{"formula": "cleavage of C2H2* into 2 CH* on Si-terminated MoSi2(112) in its tetragonal phase", "xc": "r2SCAN+rVV10//rev-vdW-DF2", "remark": "not checked against measurements; the surface itself rearranges", "reaction energy E_rxn, non-interacting separate adsorbates [eV]": -0.62}
{"formula": "dried a-SiO2 with strained, exposed Si sites and 1.4 free OH/nm²", "case": "reaction SiH3Cl → SiH3* + Cl*, 1.45 nm² supercell", "xc": "optB88-vdW//r2SCAN+rVV10", "remark": "not checked against measurements; one patch of a glass that a learned potential made; the slab has a lower form", "adsorbed-product state energy with respect to the isolated reactants [eV]": -2.90}
{"formula": "non-crystalline HfO2 with 6.7 surface OH groups per square nanometer", "case": "reaction Si(nPr)(OMe)3 → Si(nPr)(OMe)2* + OMe* (with further changes of bonds; Si(nPr)(OMe)3 = trimethoxy(propyl)silane), 1.19 nm² supercell", "xc": "r2SCAN+rVV10", "remark": "not checked against measurements; one patch of a glass that a learned potential made; other bonds change too", "adsorbed-product state energy with respect to the isolated reactants [eV]": -1.93}
{"formula": "Si2H6* dissociation to 2 SiH3* on Ru(0001) pre-covered with 5.9 O atoms/nm²", "case": "surface cell area 1.02 nm²", "xc": "optB88-vdW//rev-vdW-DF2", "remark": "not checked against measurements; an adsorbate has partly split; it may split as it lands", "reaction energy E_rxn, non-interacting separate adsorbates [eV]": -0.21}
{"formula": "CH2C(O)CHC(O)O* dissociation into CH2C(CH)O* and CO2* on Cu(111)", "xc": "RPBE//rev-vdW-DF2", "remark": "not checked against measurements", "reaction energy E_rxn, non-interacting separate adsorbates [eV]": 0.05}
{"formula": "SiBrCl3(ads) → SiBrCl2(ads) + Cl(ads) on TiSi(210) (Si termination, b < c < a setting)", "xc": "optB88-vdW//rev-vdW-DF2", "remark": "not checked against measurements", "reaction energy E_rxn, non-interacting separate adsorbates [eV]": -1.78}
{"formula": "Si(100)-(2×1), with one Br on each dimer atom", "case": "etch step (*Si)2SiBr2 + Br(g) → (*Si)SiBr3 + *Si• (Br• breaking the Si-Si back bond; once the site has reacted with 1 Br2), 1.18 nm² cell", "xc": "r2SCAN+rVV10", "remark": "not checked against measurements; includes the strain of a crowded layer; one ligand starts as a bridge to another atom; other bonds change too; without the halogen atom's spin-orbit coupling", "energy of reaction, separated reactants to product [eV]": -0.68}
{"formula": "Cu2O(100) with 5.6 bridging OH per nm² (a model of copper's native oxide)", "case": "reaction [C6H6N]* + Hf(NMe2)4 → NMe2* + [C6H6N]Hf(NMe2)3 (Hf(NMe2)4 = tetrakis(dimethylamido)hafnium) at a full inhibitor layer of aniline (bound by aniline + OH* → C6H6N* + H2O; 4.2 per nm²), less one molecule per cell,, 1.43 nm² cell", "xc": "HSE06-D3(BJ)//r2SCAN+rVV10", "remark": "not checked against measurements; in the adsorbed product the ligand only bridges to the surface", "adsorbed-product state energy with respect to the isolated reactants [eV]": 1.84}
{"formula": "reaction H2* + Cl* → HCl* + H* on Si-terminated ZrSi2(021) (axes c < a < b)", "xc": "r2SCAN+rVV10//rev-vdW-DF2", "remark": "not checked against measurements", "reaction energy E_rxn, non-interacting separate adsorbates [eV]": 1.04}
{"formula": "SiH4(a) → SiH3(a) + H(a) on the Mo(111) facet", "xc": "r2SCAN+rVV10//rev-vdW-DF2", "remark": "not checked against measurements", "reaction energy E_rxn, non-interacting separate adsorbates [eV]": -2.08}
{"formula": "surface dissociation step CH2NH2* + * → CH2NH* + H* on Al/Ni-terminated NiAl(110)", "xc": "rev-vdW-DF2", "remark": "not checked against measurements", "reaction energy E_rxn, non-interacting separate adsorbates [eV]": 0.03}
{"formula": "non-crystalline InGaZnO4 with 6.9 surface OH groups per square nanometer", "case": "reaction MoO2Cl2 → MoO2Cl* + Cl* at a full inhibitor layer of (dimethylamino)trimethylsilane (bound by SiMe3(NMe2) + H* → SiC3H9* + C2H7N; 3.4 per nm²), less one molecule per cell,, 1.16 nm² supercell", "xc": "rev-vdW-DF2//r2SCAN+rVV10", "remark": "not checked against measurements; one patch of a glass that a learned potential made; the slab has a lower form", "adsorbed-product state energy with respect to the isolated reactants [eV]": -1.46}
{"formula": "Cl-terminated Ge(001)-(2×1) except at the reaction site", "case": "reaction GaCl3(g) → GaCl2* + Cl* (dissociative adsorption) at the two atoms of one dimer (bare Ge and bare Ge), 2.56 nm² surface cell", "xc": "r2SCAN+rVV10", "remark": "not checked against measurements", "product energy referenced to the separated reactants [eV]": -1.74}
{"formula": "H–O bond cleavage in adsorbed OH on Pt(111), leaving H* and O*", "xc": "r2SCAN+rVV10//rev-vdW-DF2", "remark": "not checked against measurements", "reaction energy E_rxn, non-interacting separate adsorbates [eV]": -0.15}
{"formula": "the reaction AlCpCl2* → AlCpCl* + Cl* on Al/Ir-terminated IrAl(110)", "xc": "optB88-vdW//rev-vdW-DF2", "remark": "this method puts whole depositions too far uphill", "reaction energy E_rxn, non-interacting separate adsorbates [eV]": 0.07}
{"formula": "CoHCl(a) → CoCl(a) + H(a) on the Co(0001) facet", "xc": "optB88-vdW//rev-vdW-DF2", "remark": "this method puts whole depositions too far uphill", "reaction energy E_rxn, non-interacting separate adsorbates [eV]": -0.04}
{"formula": "the reaction Mo(NH2)Br2* → Mo(NH)Br2* + H* on Mo/N-terminated β-Mo2N(001)", "xc": "r2SCAN+rVV10//rev-vdW-DF2", "remark": "this method puts whole depositions too far uphill", "reaction energy E_rxn, non-interacting separate adsorbates [eV]": -0.02}
{"formula": "surface step TiCl4* + H* → TiCl3* + HCl* on γ-TiAl(110) terminated by Al", "xc": "rev-vdW-DF2", "remark": "this method puts whole depositions too far uphill", "reaction energy E_rxn, non-interacting separate adsorbates [eV]": 2.12}
{"formula": "reaction Ru(dmbd)(CO)3* → Ru(CO)3* + dmbd* on Al-terminated RuAl(100)", "case": "dmbd: 2,3-dimethylbutadiene", "xc": "RPBE//rev-vdW-DF2", "remark": "this method puts whole depositions too far uphill", "reaction energy E_rxn, non-interacting separate adsorbates [eV]": -2.89}
{"formula": "W(110), with half a layer of O in threefold hollows (2×1)", "case": "reaction HfCp(NMe2)3 → C11H22HfN3* + H* (by C-H scission, on the surface's metal atoms; HfCp(NMe2)3 = (cyclopentadienyl)tris(dimethylamido)hafnium), 1.13 nm² cell", "xc": "optB88-vdW//r2SCAN+rVV10", "remark": "not checked against measurements", "adsorbed-product state energy with respect to the isolated reactants [eV]": -1.59}
{"formula": "a-MgSiO3", "case": "reaction Si-O + NH3 → Si-NH2 + H-O of one molecule with one Si-O bond, attack on Si in one SiO4 unit, breaking a representative 1.62 Å bond to O with 1 Si and 3 Mg neighbors at 80°, 128° and 139° to that bond", "xc": "r2SCAN on r2SCAN+rVV10 geometries", "remark": "the same calculation in r2SCAN+rVV10 missed its lab check on reaction energies; a learned potential made the glass; other bonds change too; the search is unsure in glasses with a metal; includes a settling of the glass itself; counted from a lower form of the glass", "ΔE_rxn (vs. free molecule + empty glass, negative = favourable) [eV]": 1.95}
{"formula": "the reaction Ti(NH3)F4* → Ti(NH2)F4* + H* on N/Ti-terminated TiN(100)", "xc": "rev-vdW-DF2", "remark": "this method puts whole depositions too far uphill", "reaction energy E_rxn, non-interacting separate adsorbates [eV]": 0.48}
{"formula": "splitting of SiHCH3* into CH3* and SiH* on the CoSi2(111) surface with silicon as the outermost layer", "xc": "RPBE//rev-vdW-DF2", "remark": "not checked against measurements", "reaction energy E_rxn, non-interacting separate adsorbates [eV]": 0.01}
{"formula": "reaction HfCp(NH)* → HfCpN* + H* on Hf/N-terminated HfN(100)", "xc": "optB88-vdW//rev-vdW-DF2", "remark": "this method puts whole depositions too far uphill; the program warned about an electronic state", "reaction energy E_rxn, non-interacting separate adsorbates [eV]": 0.40}